Simulation summary

Compound & Space group & Theory & Result \\
\hline
EuPtSi3 & I4mm & PBE & density 7.90 g/cm3; signed distance to the hull of all other phases (positive above) -35 meV/atom; energy of cohesion 4.98 eV per atom; N(E$_F$) 0.48 per eV per atom \\
Sr4Mn4O11 & Amm2 & r2SCAN & density 5.26 g/cm3; signed distance to the hull of all other phases (positive above) 14 meV/atom; energy of cohesion 5.32 eV per atom \\
MgAuGa & Pnma & r2SCAN & density 8.94 g/cm3; signed distance to the hull of all other phases (positive above) -36 meV/atom; energy of cohesion 3.10 eV per atom; N(E$_F$) 0.30 per eV per atom \\
RbCrF$_3$ & I4/mcm & PBE & density 3.95 g/cm3; signed distance to the hull of all other phases (positive above) 113 meV/atom; energy of cohesion 4.16 eV per atom \\